First-principles data

zirconium silicate (space group I4$_1$/amd, No. 141), Mn-on-Si substitution (Mn$_{Si}$) / DD-RSH-CAM / nearest-neighbor Mn-O distance (charge state -1): 1.82 Å / Mn off-site displacement, q = -1: 0.00 Å / nearest-neighbor Mn-O distance (charge state -2): 1.92 Å / Mn off-site displacement, q = -2: 0.00 Å
hafnon (hafnium silicate), Mn-on-Si substitution (Mn$_{Si}$) / r2SCAN (remark: this charge state isn't settled) / nearest-neighbor Mn-O distance (charge state +3): 1.61 Å / Mn off-site displacement, q = +3: 0.00 Å